## NiCoFe [P3m1], [0001] axis strained uniaxially by +1.5%
DFT (PBEsol) results
length of lattice vector a: 2.449 Å
lattice parameter c: 6.189 Å
crystal density: 8.960 g/cc
mean nearest-neighbor separation: 2.449 Å
d_min(Ni–first shell): 2.449 Å
longest center-to-vertex distance in the Ni coordination polyhedron: 2.499 Å

## La2ScAlO6 [Fm-3m]
DFT (PBEsol) results
length of lattice vector a: 7.782 Å
crystal density: 6.282 g/cc
mean nearest-neighbor separation: 2.062 Å

## PbIn₂P₂ [Cmcm], [100] axis strained uniaxially by +1.6%
DFT (PBEsol) results
length of lattice vector a: 3.277 Å
cell length b: 13.35 Å
lattice parameter c: 11.21 Å
crystal density: 6.758 g/cc
mean nearest-neighbor separation: 2.577 Å
d_min(In–first shell): 2.634 Å

## Zn₂PdRu [Pmm2], under biaxial strain of -0.5% in the (010) plane
DFT-LDA results
length of lattice vector a: 2.641 Å
cell length b: 4.156 Å
lattice parameter c: 4.844 Å
crystal density: 10.57 g/cc
mean nearest-neighbor separation: 2.596 Å
d_min(Pd–first shell): 2.607 Å